Computed values

the gas-phase dissociative ionization e⁻ + HfCl3I → HfCl3⁺ + I + 2 e⁻ by CCSD(T)//ωB97X-D3(BJ) (remark: not checked against measurements) -> thermochemical reaction threshold ΔE(0 K) 11.45 eV